Crystal  Space group  System  Method  Remark  Result
rhombohedral CdHgSTe  R3m  -  Stillinger-Weber (force field)  without LO-TO splitting  highest phonon wavenumber at q = 0 (without LO–TO splitting) 328 1/cm
trigonal MoS2Se2Ta  P3m1  at a (0001) biaxial strain of -1.5%  LDA  -  D(E) averaged from about 0.4 eV below to about 0.4 eV above E_F 0.364 states/eV per atom